First-principles data

We ran PBEsol on orthorhombic Ni6Co5Al intermetallic [Immm] and found that its electronic DOS in a window of about ±0.4 eV centered on the Fermi energy is 1.114 states/eV per atom, its spin polarization around the Fermi energy is -63.23 % and its max. atomic spin moment ms is 1.681 μ_B. We ran LDA on a neutral In-on-Ni antisite (site 1 of 2) in Ni6InSb [P-6m2] (24-atom cell) and found that its electronic DOS in a window of about ±0.4 eV centered on the Fermi energy is 0.722 states/eV per atom.